First-principles data

With SevenNet-0 (machine-learned potential), we obtain for the (110) facet of tetragonal WPd8 [#139] (17.4 Å thick layer) a surface energy of 1.26 J/m².
With r2SCAN meta-GGA, we obtain for cubic SnSiO4 [#216] an electron effective mass of 0.51 electron masses.
With HSE06 hybrid DFT, we obtain for triclinic Ta4Pt [#2] a volume of 17.4 Å³ per atom.
With r2SCAN meta-GGA, we obtain for the (110) facet of orthorhombic ScAg2Zn [#63] (10.2 Å thick layer) a work function of 3.73 eV.